Computed values

HSE run on substitutional Si on the C site near the interface of SiO2 on the polar faces of 4H-SiC, model 3, 0.5 Å into the 4H-SiC from interface 2, the C face, (000-1), of 4H-SiC against SiO2, at a site bonded to 4 Si (remark: one site in one model; includes a wider rearrangement of the stack; not converged with the cell's size; this method missed its lab check) finished: vertical level above valence band of 4H-SiC (charge +1 to 0) = 1.17 eV, relaxation energy after the vertical transition (charge +1 to 0) = 0.54 eV, vertical level above valence band of 4H-SiC (charge 0 to +1) = 0.15 eV, relaxation energy after the vertical transition (charge 0 to +1) = 0.48 eV, mass-weighted displacement ΔQ between the charge states (+1/0) = 1.2 amu^½ Å
HSE run on C interstitial near the Al2O3/4H-SiC(0001) interface, 1.7 Å into the 4H-SiC from interface 2, the C face, (000-1), of 4H-SiC against Al2O3, bonded to 2 C at charge +2, bonded to 2 C + 1 Si at charge -2 (remark: one site in one model; a metastable level; includes a wider rearrangement of the stack; the defect moves or rebonds away from this site; not converged with the cell's size; this method missed its lab check) finished: vertical level above valence band of 4H-SiC (charge +2 to +1) = 2.08 eV, relaxation energy after the vertical transition (charge +2 to +1) = 0.71 eV, vertical level above valence band of 4H-SiC (charge +1 to +2) = 0.43 eV, relaxation energy after the vertical transition (charge +1 to +2) = 0.94 eV, mass-weighted displacement ΔQ between the charge states (+2/+1) = 1.6 amu^½ Å